LDA gives the (101̄0) facet of HfTi₂N₃ (P3̄m1) (7.9 Å thick layer) a work function of 3.90 eV.

PBEsol predicts that the (112̄0) facet of TiNbC₂ (R3̄m) (9.3 Å thick layer) has a work function of 3.93 eV.

PBE+D4 predicts that the (112̄0) facet of Ag₂F (P3̄m1) (4.3 Å thick layer) has a work function of 4.44 eV.

PBEsol gives the (101̄0) facet of Nb₂AlC MAX phase (13.4 Å thick layer) a work function of 4.05 eV.